{"compound": "AgPbTe2", "space_group": "Fd-3m", "method": "r2SCAN+rVV10", "calculated density [g/cm^3]": 8.30, "energy relative to the most stable decomposition products [meV atom⁻¹]": 60, "cohesive energy of the solid [eV/atom]": 3.03, "density of states at the Fermi energy [per eV per atom]": 0.56}
{"compound": "NiTa₂B₂Se", "space_group": "#59", "method": "r2SCAN+rVV10", "average volume per atom [Å³ per atom]": 12.7}
{"compound": "VTaCs₂Br₆", "space_group": "#164", "method": "r2SCAN+U", "maximum local magnetic moment [μ_B]": 2.45, "magnetisation μ0M [T]": 0.00}
{"compound": "NbNi₂Ba₃O₉", "space_group": "#8", "method": "r2SCAN+U", "calculated minimum direct band gap [eV]": 1.06}
{"compound": "V₄Co₂O₁₃", "space_group": "#12", "method": "r2SCAN+U", "average volume per atom [Å³ per atom]": 11.0}
{"compound": "Pr2ScMoO6", "space_group": "P21/c", "method": "r2SCAN", "remark": "4f levels left out", "calculated electronic band gap [eV]": 1.84}
{"compound": "tin dioxide (SnO₂)", "space_group": "#44", "measured": "SnO2 (rutile, P42/mnm): band gap = 3.7 eV", "method": "an optimally tuned hybrid with spin-orbit coupling", "calculated electronic band gap [eV]": 2.87}
{"compound": "Pd₂MgTmH₃", "space_group": "#166", "method": "r2SCAN", "average volume per atom [Å³ per atom]": 11.5}